According to GAM, CsI2 (space group #12) (+6.75% [010]/[100] shear strain) has an average electronic part of the relative permittivity of 4.298 and an isotropically averaged refractive index n(λ → ∞) of 2.073.
According to DFT (PBEsol), WPb3O6 (space group #12) has an average electronic part of the relative permittivity of 7.619 and an isotropically averaged refractive index n(λ → ∞) of 2.760.
At the r²SCAN+D3(BJ) level, Zn4S2SeTe (space group Pm) (+1.6% uniaxial strain along [100], other dimensions held) shows an average electronic part of the relative permittivity of 6.269 and an isotropically averaged refractive index n(λ → ∞) of 2.504.
According to EV93, barium zincate (space group #152) (ε_[0001] = -3.6%, uniaxial) has an average electronic part of the relative permittivity of 3.974, an isotropically averaged refractive index n(λ → ∞) of 1.994 and a refractive index difference n_e − n_o of 0.000.